Calculated properties

crystal & symmetry & system & functional & remark & result \\
\hline
(10-10)-oriented Al3MnY3Ge2 surface & P-62m, no. 189 & t_film = 11.9 Å & r2SCAN meta-GGA & not the ground state & calculated VBM–CBM gap 0.0 eV \\
SnTaTi2 & P4/mmm, no. 123 & - & mBEEF & doubtful: it includes the strain energy of another functional's geometry & heat of formation -0.3 eV per atom \\
Ba2SrAu & P4/mmm & - & r2SCAN meta-GGA & - & near-Fermi-level density of states (DOS, window half-width ≈ 0.4 eV) 0.991 states/eV per atom \\
AlB4N5 & Imm2, no. 44 & point defect C_N (next to 3 B), 1 of 25 replaced & DFT (PBEsol) & - & net spin magnetic moment per cell 1 Bohr magnetons; maximum local spin moment 0.266 Bohr magnetons \\
hcp Ru & P63/mmc, no. 194 & point defect Ga_Ru, 1 of 36 replaced & HSE06 hybrid DFT & - & near-Fermi-level density of states (DOS, window half-width ≈ 0.4 eV) 0.629 states/eV per atom \\
Ga4InPt3Ca2 & P-4m2, no. 115 & - & r²SCAN+SOC & - & near-Fermi-level density of states (DOS, window half-width ≈ 0.4 eV) 0.426 states/eV per atom \\
ordered In0.5Ga0.5S0.5Se0.5 & P2/m, no. 10 & point defect Pb_In, 1 of 8 replaced & DFT (PBEsol) & - & calculated widest DOS gap near the Fermi level E_F 0.206 eV; calculated energy separation between the highest filled and lowest empty states 0.000 eV \\
TaCoAl2 & P4/mmm & (110) surface, 8.0 Å film & r2SCAN meta-GGA & - & net magnetization 0.2 μ_B/atom \\